When PbC2NH8I2Br (P1, No. 1) is calculated with r²SCAN with spin-orbit coupling, the r2SCAN+SOC band gap is 1.23 eV.